Formula & Space group & Case & experiment & Functional & Remark & Result \\
\hline
rhombohedral CaLa2ZrO6 & R-3 & (11-20) slab, film thickness 11.9 Å & - & r2SCAN+D3(BJ)-ATM+SOC & - & valence band maximum below the vacuum level 5.5 eV \\
φ-AgIn2 & I4/mcm & Al_{In} center, 25% Al substitution & - & AM05 & - & electronic density of states near the Fermi level (within about 0.4 eV) 0.377 states/eV per atom \\
SrCuGe & P4/nmm & neutral Ge interstitial, 24-atom cell, from the pure elements & - & PET-OMat-S (machine-learned potential) & - & formation enthalpy 1.1 eV \\
monoclinic RbGeBr2I & P2_1/m & neutral I_{Ge} center, 30-atom host supercell & - & DFT-HSE06 & - & average outward breathing displacement of the defect's nearest neighbours 0.188 Å; displacement d_max of the most displaced host atom 2.054 Å \\
monoclinic HgZn7SeTe7 & Pm & neutral v_{Te} center (site 2 of 7), 32-atom host supercell & - & DFT-r2SCAN & - & average outward breathing displacement of the defect's nearest neighbours -0.080 Å; displacement d_max of the most displaced host atom 1.113 Å \\
tetragonal Au4Si & I-42m & (110) slab, film thickness 15.9 Å & - & DFT-PBEsol & - & surface formation energy 1.0 J m-2 \\
monoclinic ScZr2Au6 & C2/m & (010) slab, film thickness 15.3 Å & - & r2SCAN+SOC & doubtful: it includes the strain energy of another functional's geometry & surface formation energy 1.0 J m-2 \\
tetragonal UAsSb & P4/nmm & La_{U} center, site fraction 1/8 & - & PBEsol+SOC & - & electronic density of states near the Fermi level (within about 0.4 eV) 1.355 states/eV per atom; net magnetic moment of the simulation cell (spin only) 1.696 μB; maximum local spin moment 1.343 μB; largest orbital moment magnitude on any atom 2.134 μB \\
Ba2In5Al3 & P-4m2 & - & - & PET-OMAD-S (machine-learned potential) & - & K0 43 GPa \\
cubic Rb3RhH6 & Fm-3m & (110) slab, film thickness 12.2 Å & - & DFT-HSE06 & - & calculated min. direct gap 3.237 eV \\
K3OBr & P4/mbm & (100) surface, 18.2 Å film & - & BLYP & - & valence band maximum below the vacuum level 1.5 eV \\
rhombohedral In5NP3As & R3m & (11-20) slab, film thickness 6.1 Å & - & TM & - & calculated min. direct gap 0.731 eV \\
tetragonal Hf2Ga5 & P4/mbm & - & - & DFT-PBEsol & without LO-TO splitting & top zone-centre optical mode 229 cm-1 \\
trigonal HgSnS & P3m1 & (11-20) slab, film thickness 7.9 Å & - & HSE12 & - & valence band maximum below the vacuum level 5.1 eV \\
stannite CZGS & - & - & band gap = 2.25 eV (stannite, 300 K, direct) & DFT (LDA) & - & calculated largest energy gap near the Fermi level 0.375 eV; calculated E_LUMO − E_HOMO 0.375 eV \\
monoclinic Mo5Ag & C2/m & (100) slab, film thickness 7.7 Å & - & BEEF-vdW & - & E_vac − EF 4.1 eV \\